## decomposition of surface-bound Si2H6 to surface-bound SiH3SiH2 and H on Ru(0001) with 11.8 coadsorbed O atoms per nm², simulation cell of 1.02 nm² in the surface plane
harmonic transition-state theory on optB88-vdW//rev-vdW-DF2 results
remark: the same calculation in rev-vdW-DF2 missed its lab check on clean surfaces' barriers
log10 of the reverse rate coefficient in s⁻¹ per surface site at 300 °C, for unit coverages of the reacting species: 8.2

## pristine RuAl(110), Sn atom (in Cl2Sn; bonded to 2 Cl, and to Ru of the surface) of reacted SnCl4 (split into Cl2Sn (on Ru) and 2 × Cl (on Al and Ru)), 1.00 nm⁻² coverage
r2SCAN ΔSCF on r2SCAN+rVV10 geometries results
remark: not checked against measurements; other products may be lower
XPS chemical shift of Sn 3d5/2 vs. Sn bonded to 4 Cl in SnCl4(g) (adsorbate-free surface work function added): -4.66 eV
initial-state Sn 3d5/2 CLS vs Sn bonded to 4 Cl in SnCl4(g), after adding Φ of the adsorbate-free surface: -1.59 eV
core-hole screening part of ΔEB(Sn 3d5/2) relative to Sn coordinated by 4 Cl in SnCl4(g), with the adsorbate-free work function Φ added: -3.07 eV

## gaseous Mg(vinyl)2, name: divinylmagnesium
ωB97M-V//ωB97X-D3(BJ) results
C 2p character of the orbital vacated on vertical ionization: 71 %
H 1s character of the orbital vacated on vertical ionization: 14 %
C 2s character of the orbital vacated on vertical ionization: 10 %
residual weight of the vertically ionized orbital after projecting out the occupied free-atom shells: 5 %
r_rms of the orbital vacated on vertical ionisation: 2.4 Å

## pristine p(2×2)-reconstructed Si(100) with buckled dimers, surface Si atom (bonded to 3 Si, and to Cl of the adsorbate; 0.6 Å below the adsorbate-free surface's top heavy atom; one of 2 alike) beside intact adsorbed HfCl4, 0.85 nm⁻² coverage
HSE06 ΔSCF on r2SCAN+rVV10 geometries results
remark: its lab check passed, but had no case like this; at best metastable, as a reacted form is lower
Si 2p3/2 core-electron binding energy (CEBE) from the adsorbate-free substrate's vacuum level on a scale anchored to one measured line: 105.13 eV
XPS chemical shift of Si 2p3/2 from the substrate component: 0.84 eV

## PtCl(CO)(ads) on PtSi(011) (b < a < c setting) with outermost Si layer
RPBE//rev-vdW-DF2 results
remark: the same calculation in rev-vdW-DF2 missed its lab check
formation energy relative to Pt(s), CH4(g), H2O(g), HCl(g) and H2(g): 0.59 eV

## β-N4Si3, interstitial boron (B_i), lowest-energy structure on the migration pathway
PBEsol results
remark: a rival form or path lies close; not checked against measurements
relaxation volume for q = -1, EF at the VBM: 10.1 Å³
trace of the relaxation volume tensor for q = -1, EF at the CBM: 8.0 Å³

## [Fe(C6H5N3)(H2O)5]³⁺ complex in water, octahedral, sextet, ligand bound by 1 ring N, protonated at ring N; ligand, in any protonation state: benzotriazole
ωB97M-V/SMD//B3LYP-D4 with no outer waters results
WBI(Fe–N_ring): 0.31
minimum Fe–water Wiberg bond order: 0.24
largest Fe–O(water) Wiberg bond index: 0.26

## gaseous Ru(SiH2Cl)(CH3)CpCl(CO)
ωB97X-D3(BJ) results
dipole moment: 5.40 D